Computed values

Q: What does PET-OMat-S (machine-learned potential) give for ordered Sc0.875Ga0.125N (space group P2/m, #10)?
A: The min. optical phonon freq. at Γ (imag. as negative) is 75.48 1/cm.